Calculated properties

- OH-terminated α-cristobalite SiO2(101) bearing 4.9 single Si–OH groups per square nanometer, surface O atom (bonded to H and Si, and to Al of the adsorbate; donating an H bond to O; 0.2 Å below the adsorbate-free surface's top heavy atom) beside intact adsorbed Al2Me6, coverage 0.61 per nm²: r2SCAN ΔSCF on r2SCAN+rVV10 geometries (remark: its lab check passed, but had no case like this; partly dissociated, with a bond stretched by over 18%) O 1s XPS peak position on a binding-energy scale zeroed at the adsorbate-free surface's vacuum level and calibrated with one measured line 539.47 eV, O 1s core-level shift with respect to the substrate line 1.50 eV, ΔBE_initial(O 1s) vs. substrate peak 1.39 eV, core-hole screening contribution to the O 1s BE shift relative to the substrate signal 0.11 eV
- amorphous Al2O3 with a surface OH density of 7.2 nm⁻², O atom (bonded to C, and to Al of the surface) of intact adsorbed RuCpEt(CO)2, coverage 0.90 per nm²: HSE06 ΔSCF on r2SCAN+rVV10 geometries (remark: its lab check passed, but had no case like this; one small patch, and a learned potential made the glass; the surface is metastable, as it has a lower form) O 1s XPS peak position on a binding-energy scale zeroed at the adsorbate-free surface's vacuum level and calibrated with one measured line 538.95 eV, O 1s core-level shift with respect to the substrate line 2.96 eV
- fluorinated monoclinic HfO2(001) with 7.6 × 10¹⁴ bridging F atoms/cm², O atom (bonded to Mo, and to Hf of the surface) of intact adsorbed MoO2Cl2, coverage 0.95 per nm²: r2SCAN ΔSCF on r2SCAN+rVV10 geometries (remark: its lab check passed, but had no case like this; one of several forms of this termination; the surface is metastable, as it has a lower form; partly dissociated, with a bond stretched by over 18%) O 1s XPS peak position on a binding-energy scale zeroed at the adsorbate-free surface's vacuum level and calibrated with one measured line 536.90 eV, O 1s core-level shift with respect to the substrate line 0.46 eV, ΔBE_initial(O 1s) vs. substrate peak 0.71 eV, core-hole screening contribution to the O 1s BE shift relative to the substrate signal -0.25 eV